Simulation summary

Experimentally, Cu2GeSe3 (Imm2) has a band gap of 0.78 eV (direct). AM05 predicts that orthorhombic copper germanium selenide [Imm2] has a computed band gap Eg of 0.0 eV.
HSEsol gives RuCuBi2O6 [R3] (remark: not the ground state; doubtful) a computed band gap Eg of 1.0 eV.